bare Mo(110), reaction Si(OH)(OtBu)3 → Si(OtBu)3* + OH* (Si(OH)(OtBu)3 = tris(tert-butoxy)(hydroxy)silane) at a full inhibitor layer of (dimethylamino)trimethylsilane (bound by SiMe3(NMe2) → SiC5H14N* + ½ H2; 2.0 per nm²), 1.54 nm² cell, gas at 10 Pa / transition-state theory on optB88-vdW//r2SCAN+rVV10 (remark: not checked against measurements; from a constrained structure, not a true saddle; the inhibitors move aside, over an unknown barrier; with estimated vibrations) / k$_B$ T² d ln k/dT for the reaction from the adsorbed state at 250 °C: 1.58 eV / log10 of the rate constant from the adsorbed state in s⁻¹ at 250 °C: -3.0 / log10 of the reactive sticking coefficient at 250 °C: -14.3
methyl-functionalized amorphous SiO$_2$ (model of SiOCH) with 2.8 Si-CH$_3$/nm² and 1.4 OH/nm², reaction O-H* + Ni(dmap)2 → O-Ni(dmap)* + Hdmap (Ni(dmap)2 = bis(1-dimethylamino-2-propoxo)nickel) at a full inhibitor layer of (dimethylamino)trimethylsilane (bound by SiMe3(NMe2) + H* → SiC3H9* + C2H7N; 0.7 per nm²), 1.45 nm² surface unit cell, gas-phase pressure of 10 Pa / transition-state theory on r2SCAN+rVV10 (remark: not checked against measurements; an unconfirmed saddle; one patch of a glass that a learned potential made; the slab may have a lower form; with estimated vibrations) / k$_B$ T² d ln k/dT for the reaction from the adsorbed state at 250 °C: 0.66 eV / log10(A / s⁻¹) for the reaction from the adsorbed state at 250 °C: 14.2 / log10 of the rate constant from the adsorbed state in s⁻¹ at 250 °C: 7.9 / log10 of the reactive sticking coefficient at 250 °C: -6.6
non-crystalline HfO$_2$ with 6.7 surface OH groups per square nanometer, reaction Hf(NEtMe)4 → HfC12H32N4(H)* (in which the surface's O-H bond parts, with what it took from the surface in brackets; Hf(NEtMe)4 = tetrakis(ethylmethylamido)hafnium) at a full inhibitor layer of trimethoxy(propyl)silane (bound by Si(nPr)(OMe)3 + H* → SiC5H13O2* + CH4O; 2.5 per nm²), less one molecule per cell,, 1.19 nm² surface unit cell, gas-phase pressure of 10 Pa / transition-state theory on r2SCAN+rVV10 (remark: not checked against measurements; crowded by its periodic images; one patch of a glass that a learned potential made; with estimated vibrations) / k$_B$ T² d ln k/dT for the reaction from the adsorbed state at 250 °C: 0.28 eV / base-10 logarithm of the per-site forward rate in s⁻¹ at 250 °C, assuming no reverse reaction: 0.4
clean tungsten (110) surface, reaction Ta(NtBu)(NMe2)3 → C10H26N4Ta* + H* (by C-H scission; Ta(NtBu)(NMe2)3 = (tert-butylimido)tris(dimethylamido)tantalum) at a full inhibitor layer of butanethiol (bound by BuSH → C4H9S* + ½ H2; 6.1 per nm²), 1.48 nm² surface unit cell, gas-phase pressure of 10 Pa / transition-state theory on r2SCAN+rVV10 (remark: not checked against measurements; from a constrained structure, not a true saddle; with estimated vibrations) / k$_B$ T² d ln k/dT for the reaction from the adsorbed state at 250 °C: 6.41 eV / log10(A / s⁻¹) for the reaction from the adsorbed state at 250 °C: 9.1 / log10 of the rate constant from the adsorbed state in s⁻¹ at 250 °C: -52.6 / log10 of the reactive sticking coefficient at 250 °C: -67.8
amorphous MoO3 with 4.1 OH per nm² (a model of molybdenum's native oxide), carrying the product of O-H* + Mo(NtBu)2(NMe2)2 → O-Mo(NtBu)2(NMe2)* + HNMe2, reaction Mo(NtBu)2(NMe2)* + H2 → MoH(NtBu)2* + HNMe2, 1.46 nm² cell, gas at 10 Pa / transition-state theory on HSE06-D3(BJ)//r2SCAN+rVV10 (remark: not checked against measurements; from a constrained structure, not a true saddle; one patch of a glass that a learned potential made; with estimated vibrations) / k$_B$ T² d ln k/dT for the reaction from the adsorbed state at 250 °C: 0.99 eV / log10 of the rate constant from the adsorbed state in s⁻¹ at 250 °C: 2.4 / log10 of the reactive sticking coefficient at 250 °C: -10.3
β-Si$_3$N$_4$(0001) terminated with 6.0 Cl/nm² and 6.0 NH/nm², reaction Cl* + Hf(NMe2)4 → NMe2* + HfCl(NMe2)3 (Hf(NMe2)4 = tetrakis(dimethylamido)hafnium), 1.50 nm² surface unit cell, gas-phase pressure of 10 Pa / transition-state theory on ωB97M-V//r2SCAN+rVV10 (remark: r2SCAN+rVV10 missed its lab check on sticking probabilities) / k$_B$ T² d ln k/dT for the reaction from the adsorbed state at 250 °C: 1.99 eV / log10 of the rate constant from the adsorbed state in s⁻¹ at 250 °C: -10.5 / common logarithm of the rate coefficient for the reverse process (per second) at 250 °C: -18.0 / log10 of the reactive sticking coefficient at 250 °C: -24.0
hydroxylated w-ZnO(0001) with 5.6 bridging OH nm⁻², reaction Mo(CO)6 → MoC6O6* (in which the surface's O-H bond parts), 1.08 nm² surface unit cell, gas-phase pressure of 10 Pa / transition-state theory on HSE06-D3(BJ)//r2SCAN+rVV10 (remark: r2SCAN+rVV10 missed its lab check on sticking probabilities; the polar slab has an unscreened field) / k$_B$ T² d ln k/dT for the reaction from the adsorbed state at 250 °C: 0.28 eV / log10 of the rate constant from the adsorbed state in s⁻¹ at 250 °C: 9.3 / common logarithm of the rate coefficient for the reverse process (per second) at 250 °C: 1.6 / base-10 logarithm of the per-site forward rate in s⁻¹ at 250 °C, assuming no reverse reaction: 1.4
bare (100) face of TiN, reaction MoCl5 → MoCl4* + Cl* at a full inhibitor layer of phenol (bound by phenol → C6H5O* + ½ H2; 5.6 per nm²), 1.78 nm² surface unit cell, gas-phase pressure of 10 Pa / transition-state theory on rev-vdW-DF2//r2SCAN+rVV10 (remark: not checked against measurements; from a constrained structure, not a true saddle; its electronic state is in doubt; the adsorbed precursor is ionized, so this holds only at about one per cell; the top may be a constrained point on the way into the layer; with estimated vibrations) / k$_B$ T² d ln k/dT for the reaction from the adsorbed state at 400 °C: 5.20 eV / log10 of the rate constant from the adsorbed state in s⁻¹ at 400 °C: -28.1
H-terminated Si(110) (one H per top-layer Si atom), reaction Si-H* + RuO4 → Si-(RuO4·H)*, 1.25 nm² surface unit cell, gas-phase pressure of 10 Pa / transition-state theory on HSE06-D3(BJ)//r2SCAN+rVV10 (remark: r2SCAN+rVV10 missed its lab check on sticking probabilities; a lower path may exist; a lower, reacted state exists; an electron probably moves on adsorption) / k$_B$ T² d ln k/dT for the reaction from the adsorbed state at 250 °C: 0.12 eV / log10 of the rate constant from the adsorbed state in s⁻¹ at 250 °C: 10.8
hydroxylated rutile SnO2(110), with 4.7 terminal OH and 4.7 bridging OH per nm², reaction O-H* + MoO2Cl2 → O-MoO2Cl* + HCl at a full inhibitor layer of (dimethylamino)trimethylsilane (bound by SiMe3(NMe2) + H* → SiC3H9* + C2H7N; 2.3 per nm²), less one molecule per cell,, 1.29 nm² cell, gas at 10 Pa / transition-state theory on HSE06-D3(BJ)//r2SCAN+rVV10 (remark: not checked against measurements; sensitive to the slab's thickness; with estimated vibrations) / k$_B$ T² d ln k/dT for the reaction from the adsorbed state at 400 °C: 0.73 eV / log10 of the rate constant from the adsorbed state in s⁻¹ at 400 °C: 7.7 / common logarithm of the rate coefficient for the reverse process (per second) at 400 °C: 10.0 / log10 of the reactive sticking coefficient at 400 °C: -1.5
hydroxylated monoclinic ZrO2(-111), with 4.5 bridging OH per nm², carrying the product of O-H* + Mo(MeCp)(CO)2(NO) → O-Mo(CO)2(NO)* + MeCpH, reaction Mo(CO)2(NO)* + H2 → MoH(CO)2(NO)* + H* (with that H on an atom that held the fragment), 1.33 nm² surface unit cell, gas-phase pressure of 10 Pa / transition-state theory on ωB97M-V//r2SCAN+rVV10 (remark: not checked against measurements; the reference surface relaxed to a lower form) / k$_B$ T² d ln k/dT for the reaction from the adsorbed state at 250 °C: 0.39 eV / log10 of the rate constant from the adsorbed state in s⁻¹ at 250 °C: 5.6 / common logarithm of the rate coefficient for the reverse process (per second) at 250 °C: -1.1 / base-10 logarithm of the per-site forward rate in s⁻¹ at 250 °C, assuming no reverse reaction: -1.3
clean copper (111) surface, reaction [C7H8N]* + HfCl4 → Cl* + [C7H8N]HfCl3 at a full inhibitor layer of p-toluidine (bound by toluidine → C7H8N* + ½ H2; 4.0 per nm²), 1.48 nm² surface unit cell, gas-phase pressure of 10 Pa / transition-state theory on r2SCAN+rVV10 (remark: not checked against measurements; from a constrained structure, not a true saddle; the top may be a constrained point on the way into the layer; with estimated vibrations) / k$_B$ T² d ln k/dT for the reaction from the adsorbed state at 250 °C: 0.79 eV / log10(A / s⁻¹) for the reaction from the adsorbed state at 250 °C: 12.1 / log10 of the rate constant from the adsorbed state in s⁻¹ at 250 °C: 4.5 / log10 of the reactive sticking coefficient at 250 °C: -9.7
non-crystalline InGaZnO$_4$ with 6.9 surface OH groups per square nanometer, reaction MoOCl4 → MoOCl3* + Cl*, 1.16 nm² surface unit cell, gas-phase pressure of 10 Pa / transition-state theory on rev-vdW-DF2//r2SCAN+rVV10 (remark: this method missed its lab check on sticking probabilities; a higher saddle may lie on the way; includes a rearrangement of the surface; one patch of a glass that a learned potential made; other bonds change too; the adsorbed molecule has a nearly broken bond; the slab has a lower form) / k$_B$ T² d ln k/dT for the reaction from the adsorbed state at 250 °C: 0.24 eV / log10 of the rate constant from the adsorbed state in s⁻¹ at 250 °C: 9.5 / base-10 logarithm of the per-site forward rate in s⁻¹ at 250 °C, assuming no reverse reaction: 4.2
clean tantalum (110) surface, reaction Ru(tmm)(CO)3 → C7H5O3Ru* + H* (by C-H scission; Ru(tmm)(CO)3 = tricarbonyl(trimethylenemethane)ruthenium), 1.23 nm² surface unit cell, gas-phase pressure of 10 Pa / transition-state theory on optB88-vdW//r2SCAN+rVV10 (remark: r2SCAN+rVV10 missed its lab check on sticking probabilities; the adsorbed molecule has a nearly broken bond) / k$_B$ T² d ln k/dT for the reaction from the adsorbed state at 250 °C: 0.50 eV / log10 of the rate constant from the adsorbed state in s⁻¹ at 250 °C: 8.4
clean rhodium (111) surface, reaction [C4H9S]* + MoO2Cl2 → Cl* + [C4H9S]MoO2Cl at a full inhibitor layer of butanethiol (bound by BuSH → C4H9S* + ½ H2; 7.0 per nm²), less one molecule per cell,, 0.99 nm² surface unit cell, gas-phase pressure of 10 Pa / transition-state theory on rev-vdW-DF2//r2SCAN+rVV10 (remark: not checked against measurements; from a constrained structure, not a true saddle; its electronic state is in doubt; r2SCAN+rVV10's magnetism here may be an artefact; the reference layer relaxed to a lower form; the top may be a constrained point on the way into the layer; with estimated vibrations) / k$_B$ T² d ln k/dT for the reaction from the adsorbed state at 400 °C: 1.91 eV / log10 of the rate constant from the adsorbed state in s⁻¹ at 400 °C: -1.7 / common logarithm of the rate coefficient for the reverse process (per second) at 400 °C: 12.3 / log10 of the reactive sticking coefficient at 400 °C: -14.6
bare Pt(111), reaction C4H10O3P* + H2O → BuPO3H2 + OH* at a full inhibitor layer of butylphosphonic acid (bound by BuPO3H2 → PC4H10O3* + ½ H2; 4.8 per nm²), 1.67 nm² cell, gas at 10 Pa / transition-state theory on rev-vdW-DF2//r2SCAN+rVV10 (remark: r2SCAN+rVV10 missed its lab check on layers' densities and losses; a higher saddle may lie on the way) / k$_B$ T² d ln k/dT for the reaction from the adsorbed state at 250 °C: 1.41 eV / log10 of the rate constant from the adsorbed state in s⁻¹ at 250 °C: -1.3 / common logarithm of the rate coefficient for the reverse process (per second) at 250 °C: 8.0 / log10 of the reactive sticking coefficient at 250 °C: -16.9
clean ruthenium (0001) surface, reaction [C3H3N2]* + HfCl4 → Cl* + [C3H3N2]HfCl3* at a full inhibitor layer of imidazole (bound by imidazole → C3H3N2* + ½ H2; 4.4 per nm²), 1.57 nm² surface unit cell, gas-phase pressure of 10 Pa / transition-state theory on optB88-vdW//r2SCAN+rVV10 (remark: not checked against measurements; from a constrained structure, not a true saddle; the top may be a constrained point on the way into the layer; with estimated vibrations) / k$_B$ T² d ln k/dT for the reaction from the adsorbed state at 250 °C: 1.02 eV / log10 of the rate constant from the adsorbed state in s⁻¹ at 250 °C: 3.3 / common logarithm of the rate coefficient for the reverse process (per second) at 250 °C: 1.1 / base-10 logarithm of the per-site forward rate in s⁻¹ at 250 °C, assuming no reverse reaction: 3.2
non-crystalline Ta$_2$O$_5$ with 4.7 surface OH groups per square nanometer, reaction O-H* + MoCp2H2 → O-MoH(C5H5)2* + H2 (MoCp2H2 = bis(cyclopentadienyl)dihydridomolybdenum), 1.27 nm² surface unit cell, gas-phase pressure of 10 Pa / transition-state theory on r2SCAN+rVV10 (remark: this method missed its lab check on sticking probabilities; a lower path may exist; a structure isn't fully relaxed; one patch of a glass that a learned potential made; the slab has a lower form) / k$_B$ T² d ln k/dT for the reaction from the adsorbed state at 250 °C: 1.35 eV / log10(A / s⁻¹) for the reaction from the adsorbed state at 250 °C: 12.9 / log10 of the rate constant from the adsorbed state in s⁻¹ at 250 °C: -0.2 / common logarithm of the rate coefficient for the reverse process (per second) at 250 °C: -0.9 / log10 of the reactive sticking coefficient at 250 °C: -6.2
bare C54-TiSi2(001), reaction Hf(MeCp)2Me2 → C14H19Hf* + H* (by C-H scission; Hf(MeCp)2Me2 = dimethylbis(methylcyclopentadienyl)hafnium), 1.57 nm² cell, gas at 10 Pa / transition-state theory on optB88-vdW//r2SCAN+rVV10 (remark: r2SCAN+rVV10 missed its lab check on sticking probabilities; includes a rearrangement of the surface; the slab has a lower form) / k$_B$ T² d ln k/dT for the reaction from the adsorbed state at 250 °C: 0.79 eV / log10 of the rate constant from the adsorbed state in s⁻¹ at 250 °C: 4.1
clean distorted cubic-phase TaN(100), reaction HfCpCl3 → C5H4Cl3Hf* + H* (by C-H scission, on the surface's metal atoms; HfCpCl3 = trichloro(cyclopentadienyl)hafnium), 1.54 nm² surface unit cell, gas-phase pressure of 10 Pa / transition-state theory on optB88-vdW//r2SCAN+rVV10 (remark: r2SCAN+rVV10 missed its lab check on sticking probabilities; its electronic state is in doubt; the ideal slab's distortion is peculiar to this cell; with estimated vibrations) / k$_B$ T² d ln k/dT for the reaction from the adsorbed state at 250 °C: 1.02 eV / log10 of the rate constant from the adsorbed state in s⁻¹ at 250 °C: 2.7
bare amorphous Al2O3, reaction Ru(tmm)(CO)3 → Ru(tmm)(CO)2* + CO (Ru(tmm)(CO)3 = tricarbonyl(trimethylenemethane)ruthenium) at a full inhibitor layer of aniline (bound by aniline → C6H6N* + H*; 2.7 per nm²), less one molecule per cell,, 1.11 nm² cell, gas at 10 Pa / transition-state theory on rev-vdW-DF2//r2SCAN+rVV10 (remark: not checked against measurements; an unconfirmed saddle; one patch of a glass that a learned potential made; with estimated vibrations) / k$_B$ T² d ln k/dT for the reaction from the adsorbed state at 250 °C: 2.09 eV / log10 of the rate constant from the adsorbed state in s⁻¹ at 250 °C: -6.0 / common logarithm of the rate coefficient for the reverse process (per second) at 250 °C: 12.3 / log10 of the reactive sticking coefficient at 250 °C: -16.4